Computed values

| crystal | space group | system | theory | remark | result |
|---|---|---|---|---|---|
| OH on amorphous SiO₂ with 4.1 Si-CH₃ groups/nm² | - | coverage 0.69 per nm², reacted: its O on 1 Si, CH3 came loose from the slab, and in the surface 1 Si-C bond opened | ωB97M-V//r²SCAN+rVV10 | not checked against measurements; one small patch, and a learned potential made the glass; other products may be lower | energy change on reactive adsorption of the gas-phase molecule (negative if exothermic) -2.37 eV |
| conversion of Ti(CH₃CH(CH₂)CH₃)I3 to Ti(CH₃C(CH₂)CH₃)I3 + H (all species adsorbed) on the Al termination of Al₃Ti(110) | - | - | harmonic transition-state theory on r²SCAN+rVV10//rev-vdW-DF2 | the same calculation in rev-vdW-DF2 missed its lab check on barriers; may include the slab's own magnetism; further bonds break past the saddle | lg(k_fwd/s⁻¹) at 200 °C 2.6; lg(k_fwd/s⁻¹) at 300 °C 4.5; lg(k_fwd/s⁻¹) at 400 °C 5.8; log10 of the reverse rate coefficient in s⁻¹ per surface site at 300 °C, for unit coverages of the reacting species 8.3 |
| CHNH_ads → CNH_ads + H_ads on silicon-terminated TiSi₂(111) with the C54 structure | - | - | harmonic transition-state theory on RPBE//rev-vdW-DF2 | - | lg(k_fwd/s⁻¹) at 200 °C -2.3; lg(k_fwd/s⁻¹) at 300 °C 0.4; lg(k_fwd/s⁻¹) at 400 °C 2.3 |
| SiO₂/4H-SiC structure with polar interfaces | - | O atom (bonded to 2 Si at 1.61 to 1.67 Å with an angle of 118°; 1.7 Å from the defect's centre; 3.0 Å into the amorphous SiO2 from the interface at the Si face (0001) of 4H-SiC) at a Si dangling bond (backed by three O) (charge 0; spin moment 1 μB; 4.6 Å into the amorphous SiO2 from the interface at the Si face (0001) of 4H-SiC) in a stack | PBEsol ΔSCF on HSE06 geometries | atoms' shifts narrowly missed their lab check; one small model of the interface; the mean of any spin-split line | O 1s CLS vs. mean BE inside defect-free a-SiO₂ -0.34 eV |
| beta-Si3N4 | P63/m | Si on N's site, charge +2, spin 1/2, on the N site with 3 Si at a mean 1.73 Å, about C1 symmetry, nucleus: Si with 3 N at 1.70 to 1.72 Å and 1 Si at 2.22 Å, 2.22 Å from the atom with the most spin | r²SCAN on HSE06 geometries | - | net spin within the atom's Voronoi cell 0.030 electrons |
| Ti(OiPr)4 adsorbed on bare AlN(10-10) | - | non-dissociative adsorption, θ = 0.59 nm⁻² | r²SCAN+rVV10 | - | Bader net charge on the adsorbed molecule or its fragments -0.48 e; vacuum level shift upon adsorption -0.77 eV |
| the intermediate in the aqueous cleavage of the Ga-N bond of [Ga(OH)3-NH2]⁻ (a cluster model of GaN in an alkali) by HF2⁻ | - | 3 further explicit waters, etchant at 1 mol/L, a path on which the metal first binds the new group; at this point: with the bond whole and a new group other than water on the metal | B3LYP-D4/C-PCM | continuum solvation is poor at so high a charge | Ga-N bond distance (bond to the leaving group) 2.120 Å; internuclear separation R(Ga–F) of the new bond 1.974 Å; entering group–reaction centre–leaving group bond angle 175 deg |
| Pca2₁ HfO₂ with 6.25% Nd on cation sites, compensated by vacancies on 1.56% of O sites | - | biaxially strained (0%) (111) film, one Hf₃₀Nd₂O₆₃ special quasi-random supercell, monodomain state, direction 1 the long axis and direction 3 the polar axis, with P measured from fluorite | r2SCAN | not checked against measurements | 33 component of the piezoelectric stress tensor e -1.32 C/m2; 31 component of the piezoelectric stress tensor e -1.79 C/m2; 32 component of the piezoelectric stress tensor e -1.49 C/m2; 15 component of the piezoelectric stress tensor e -0.32 C/m2; 24 component of the piezoelectric stress tensor e 0.58 C/m2 |
| gas-phase reaction cyclo[C(CH(CH3)2)CH2CH2C(CH3)CHCH] → cyclo[C(C(CH2)(CH3))CH2CH2C(CH3)CHCH] + H2 | - | - | ωB97M-V//PBE0-D3(BJ) | not checked against measurements | ΔH_rxn at 298 K 112.8 kJ/mol |
| gallium(III) antimonide | F4̄3m | substitutional Si on the Sb sublattice at an anti-phase boundary on (110), defect charge of -1 | HSE06 on r²SCAN geometries (VASP) | not checked against measurements | E_seg at the site nearest the fault plane, negative for binding -0.123 eV |
| cation–anion codoped Pca2₁ ZrO₂ (La on 12.5% of cation sites, F on 6.25% of anion sites) | - | fully relaxed Zr₂₈La₄O₆₀F₄ supercell, one special quasi-random structure | HSE06 | not checked against measurements | unit-cell dimension a 5.352 Å; cell parameter b 5.137 Å; unit-cell edge c 5.189 Å |
| low-density non-crystalline InGaZnO₄ (mass density 5.53 g/cm³) | - | In atom (bonded to 6 O; 3.46 Å from the defect) at interstitial H (charge +1; as a hydroxyl; nearest metals Ga at 2.4 Å, Ga at 2.5 Å, In at 2.7 Å, Ga at 2.8 Å and In at 3.5 Å) | LAK on r²SCAN geometries | such values missed their lab check, which had only other elements; a learned potential made the glass; the sign means little, as η is near 1 | ¹¹⁵In nuclear quadrupole coupling constant (C_Q) -141 MHz |
| Al(N(CH₃)₂)3 + IrCl(CO)₃ → Al(N(CH₃)₂)3Cl + Ir(CO)₃ (all species adsorbed, IrAl(110), Al/Ir termination) | - | - | harmonic transition-state theory on optB88-vdW//rev-vdW-DF2 | the same calculation in rev-vdW-DF2 missed its lab check on barriers; a much lower path may exist | log10 of the forward rate coefficient in s⁻¹ per surface site at 200 °C, for unit coverages of the reactants -2.8; log10 of the forward rate coefficient in s⁻¹ per surface site at 300 °C, for unit coverages of the reactants -0.3; log10 of the forward rate coefficient in s⁻¹ per surface site at 400 °C, for unit coverages of the reactants 1.4; log10 of the reverse rate coefficient in s⁻¹ per surface site at 300 °C, for unit coverages of the reacting species -3.3 |
| bare GaN(10-10) | - | surface N atom (bonded to 3 Ga, and to Si of the adsorbate; 0.2 Å above the adsorbate-free surface's top heavy atom) beside the adsorbed product of the step SiMe3(NMe2) → SiMe3* + NMe2*, coverage 1.01 per nm² | HSE06 ΔSCF on r²SCAN+rVV10 geometries | its lab check passed, but had no case like this; the product may have lower forms | EB(N 1s) (adsorbate-free surface E_vac = 0, calibrated to one experimental line) 402.15 eV; EB(N 1s) − EB(substrate N 1s) 0.37 eV |
| gas-phase reaction Zn(NMe2)2 + H2S → Zn(NMe2)(SH) + HNMe2 | - | - | CCSD(T)//PBE0-D3(BJ) | not checked against measurements | heat of reaction at 298 K (ΔH, negative if exothermic) -73.0 kJ/mol |
| aqueous conversion of [WO(C2H2O3)(OH)2(H2O)] (distorted octahedral, singlet, ligand bound by 1 alcohol O and 1 carboxyl O) to [WO2(C2H3O3)(OH)(H2O)] (octahedral, singlet, ligand bound by 1 alcohol OH and 1 carboxyl O, protonated at coordinated alcohol O) | - | balanced by liquid water; ligand, in any protonation state: glycolate | LC-ωPBE-D3(BJ)/SMD//B3LYP-D4 with no outer waters | not checked against measurements | ΔG° at 25 °C 12.0 kJ/mol |